First-principles data

Rb3K2AgBiSb (R3m) | PET-OMAD-S+D3(BJ) (machine-learned potential) | transverse speed of sound in a polycrystal: 1.369 km/s | elastic Debye temperature: 138.0 K